[LAK on r²SCAN geometries] amorphous InGaZnO4, Ga atom (bonded to 5 O at 1.89 to 2.00 Å), pristine, quenched model 1 (remark: such values missed their lab check; a learned potential made the glass; the sign means little, as η is near 1): nuclear quadrupole coupling constant C_Q of ⁷¹Ga = 17.4 MHz